{"compound": "C5H4O3", "space_group": "P212121", "method": "r2SCAN+rVV10", "d_NN(C–H) [Å]": 1.08, "d_NN(C–O) [Å]": 1.20, "first-neighbor distance r(C–C) [Å]": 1.33}
{"compound": "Ni2ZnIn2", "space_group": "Immm", "method": "r2SCAN", "plasma frequency [eV]": 6.26, "√⟨v_F²⟩ [×10⁵ m/s]": 7.23, "ρ·λ [×10⁻¹⁶ Ω m²]": 9.76, "minimum unscreened plasma frequency [eV]": 4.80, "maximum plasma frequency [eV]": 7.10, "best-axis ρλ [×10⁻¹⁶ Ω m²]": 7.54}
{"compound": "Ti2CoRhBi2", "space_group": "Pm", "method": "r2SCAN", "6s orbital population per Bi atom (occupied states)": 1.6, "normalized first moment of the occupied Bi 6s projected density of states about the VBM [eV]": -11.59, "6p orbital population per Bi atom (occupied states)": 3.7, "normalized first moment of the occupied Bi 6p projected density of states about the VBM [eV]": -3.46}
{"compound": "Cs2CoPd2Se4", "space_group": "Fmmm", "method": "r2SCAN+rVV10", "atomic volume [A^3/atom]": 27.9}
{"compound": "UH12C8O6", "space_group": "P-1", "method": "r2SCAN+rVV10", "44 component of the elastic stiffness tensor in Voigt notation [GPa]": 76.3, "55 component of the elastic stiffness tensor in Voigt notation [GPa]": 15.9, "66 component of the elastic stiffness tensor in Voigt notation [GPa]": 13.1, "14 component of the elastic stiffness tensor in Voigt notation [GPa]": -17.0, "15 component of the elastic stiffness tensor in Voigt notation [GPa]": 3.6, "16 component of the elastic stiffness tensor in Voigt notation [GPa]": -2.3}
{"compound": "ZrVP", "space_group": "P4/nmm", "method": "r2SCAN", "size of the V NMR quadrupolar coupling C_Q [MHz]": 2.37, "position of the highest-frequency peak in the vanadium NQR spectrum [MHz]": 0.509, "zz component of the P electric-field-gradient tensor in its principal axis system [×10²¹ V/m²]": 0.73, "η_Q(P)": 0.00}
{"compound": "EuMnOsP2", "space_group": "I-4m2", "method": "r2SCAN", "zz component of the Eu electric-field-gradient tensor in its principal axis system [×10²¹ V/m²]": -5.08, "η_Q(Eu)": 0.31, "size of the Eu NMR quadrupolar coupling C_Q [MHz]": 111, "position of the highest-frequency peak in the europium NQR spectrum [MHz]": 32.7, "zz component of the Mn electric-field-gradient tensor in its principal axis system [×10²¹ V/m²]": 3.19, "η_Q(Mn)": 0.19}
{"compound": "TaRhSi", "space_group": "Pnma", "method": "r2SCAN", "small-sphere absorption in water over the 400–700 nm range [μm²/μm³]": 12, "small-sphere absorption in water over the 700–1350 nm range [μm²/μm³]": 3.0}
{"compound": "Mg2Pd8Pt3", "space_group": "P-1", "method": "r2SCAN", "45 component of the elastic stiffness tensor in Voigt notation [GPa]": -13.8, "46 component of the elastic stiffness tensor in Voigt notation [GPa]": -11.9, "56 component of the elastic stiffness tensor in Voigt notation [GPa]": 9.1}
{"compound": "C3H10Cl2N2", "space_group": "P21/c", "method": "r2SCAN+rVV10", "3p orbital population per Cl atom (occupied states)": 5.4, "normalized first moment of the occupied Cl 3p projected density of states about the VBM [eV]": -1.36}
{"compound": "SrGe2F6", "space_group": "C2/c", "method": "r2SCAN", "hydrostatic pressure coefficient of the energy gap [meV/GPa]": -40.8, "computed hydrostatic deformation potential of the gap (dE_g/dlnV) [eV]": 0.58, "computed derivative of the smallest direct gap with respect to ln V [eV]": 0.73, "bulk modulus of elasticity [GPa]": 14.3}
{"compound": "Tl4I3F", "space_group": "Immm", "method": "r2SCAN+rVV10", "E_above_hull [meV atom⁻¹]": 61, "cohesive energy (E_coh) [eV atom⁻¹]": 2.79, "mass density [g cm⁻³]": 6.69, "spin-orbit-corrected formation energy per atom [eV atom⁻¹]": -0.869}
{"compound": "Sc2Ni2Ge", "space_group": "Immm", "method": "r2SCAN", "free-carrier plasma energy without interband screening [eV]": 4.16, "minimum unscreened ħω_p over polarizations [eV]": 2.44, "energy of the lowest plasmon mode [eV]": 14.86, "absorptance averaged over the solar spectrum in the opaque limit [%]": 45, "luminous transmittance of a 10 nm thick film [%]": 27, "width of the energy range where the principal components of Re ε differ in sign [eV]": 0.00}
{"compound": "SrNi2(AsO4)2", "space_group": "R-3", "method": "r2SCAN+U", "electron effective mass in the ab plane [m0]": 0.40, "electron effective mass along the c axis [m0]": 0.48}
{"compound": "EuPaO4", "space_group": "R-3m", "method": "r2SCAN shifted to the HSE06 gap", "energy at which direct absorption first reaches 1 per micrometre [eV]": 4.03, "computed absorption edge offset above E_g [eV]": 0.25, "energy at which direct absorption first reaches 10 per micrometre [eV]": 5.30, "optical absorption coefficient for vertical transitions at a wavelength of 589 nm [per μm]": 0.00, "maximum theoretical PV efficiency for a 0.5-micrometer-thick absorber (direct absorption only) [%]": 0.0}
{"compound": "ScFeRh4Ga2", "space_group": "P4/mmm", "method": "r2SCAN", "average Bader volume of Sc [Å^3]": 9.2, "average Bader volume of Fe [Å^3]": 10.2, "average Bader volume of Rh [Å^3]": 17.3, "average Bader volume of Ga [Å^3]": 12.0}
{"compound": "LaNiPd", "space_group": "Immm", "method": "r2SCAN", "first-neighbor distance r(Ni–Ni) [Å]": 2.27, "d_NN(Ni–Pd) [Å]": 2.48, "d_NN(La–Ni) [Å]": 3.10}
{"compound": "Na2SrHgSb2", "space_group": "Pmc21", "method": "r2SCAN+rVV10", "d_NN(Hg–Sb) [Å]": 2.89, "d_NN(Na–Sb) [Å]": 3.07, "d_NN(Sr–Sb) [Å]": 3.30}
{"compound": "TiV4S8", "space_group": "P63/mmc", "method": "r2SCAN", "Ti 3d contribution to N(E_F) in states per eV per Ti atom": 1.31, "V 3d contribution to N(E_F) in states per eV per V atom": 0.40, "S 3p contribution to N(E_F) in states per eV per S atom": 0.045}
{"compound": "HfNbCoSi2", "space_group": "C2/m", "method": "r2SCAN", "electronic DOS at the Fermi energy [per eV per atom]": 0.47}
{"compound": "PtInSn", "space_group": "F-43m", "method": "r2SCAN", "d_NN(Pt–In) [Å]": 2.78, "d_NN(Pt–Sn) [Å]": 2.78}
{"compound": "Ca3Pt4Ga7", "space_group": "C2/m", "method": "r2SCAN", "CIELAB lightness L*": 84, "CIELAB a*": -1, "CIELAB b* (+ yellow, − blue)": 5, "CIELAB chroma": 5}
{"compound": "SmMn4Co8", "space_group": "I4/mmm", "method": "r2SCAN", "zz component of the Mn electric-field-gradient tensor in its principal axis system [×10²¹ V/m²]": 3.85, "η_Q(Mn)": 0.56, "size of the Mn NMR quadrupolar coupling C_Q [MHz]": 30.7, "position of the highest-frequency peak in the manganese NQR spectrum [MHz]": 8.73}
{"compound": "Ho4Ni13C4", "space_group": "Cmmm", "method": "r2SCAN", "reflectivity at 450 nm [%]": 49, "reflectivity at 550 nm [%]": 52, "reflectivity at 633 nm [%]": 54, "reflectivity at 650 nm [%]": 54}
{"compound": "HfNbMn2", "space_group": "I4/mmm", "method": "r2SCAN", "average Bader charge of Hf [e]": 0.91, "average Bader charge of Nb [e]": -0.08, "average Bader charge of Mn [e]": -0.41}
{"compound": "EuMg2OsH8", "space_group": "P-3m1", "method": "r2SCAN", "on-site magnetic moment m_Eu [Bohr magnetons]": 6.78}
{"compound": "TiTa3Cr8", "space_group": "P3m1", "method": "r2SCAN", "Ti 3d contribution to N(E_F) in states per eV per Ti atom": 0.42, "Ta 5d contribution to N(E_F) in states per eV per Ta atom": 0.34, "Cr 3d contribution to N(E_F) in states per eV per Cr atom": 0.72}
{"compound": "NiSnO3", "space_group": "R-3", "method": "GW (G0W0 from r2SCAN)", "computed minimum direct band gap [eV]": 2.89, "Z factor at the valence band edge": 0.69, "Z(CBM)": 0.81}
{"compound": "Ba2MgZn5", "space_group": "P1", "method": "r2SCAN", "5p orbital population per Ba atom (occupied states)": 6.0, "centroid of the occupied Ba 5p PDOS (E_F = 0) [eV]": -14.08, "3d orbital population per Zn atom (occupied states)": 10, "centroid of the occupied Zn 3d PDOS (E_F = 0) [eV]": -7.35}
{"compound": "BaAgP", "space_group": "P-6m2", "method": "HSE06", "computed minimum direct band gap [eV]": 1.43, "computed energy gap including spin-orbit interaction [eV]": 0.65}
{"compound": "Cs2La2TeS3", "space_group": "P3m1", "method": "HSE06", "computed minimum direct band gap [eV]": 2.65, "computed energy gap including spin-orbit interaction [eV]": 1.89, "computed min. direct gap (incl. SOC) [eV]": 2.57}
{"compound": "C14H12MnN2O4S", "space_group": "P-1", "method": "r2SCAN+rVV10", "zz component of the Mn electric-field-gradient tensor in its principal axis system [×10²¹ V/m²]": -3.63, "η_Q(Mn)": 0.06, "size of the Mn NMR quadrupolar coupling C_Q [MHz]": 29.0, "position of the highest-frequency peak in the manganese NQR spectrum [MHz]": 8.68, "zz component of the S electric-field-gradient tensor in its principal axis system [×10²¹ V/m²]": -27.7, "η_Q(S)": 0.59}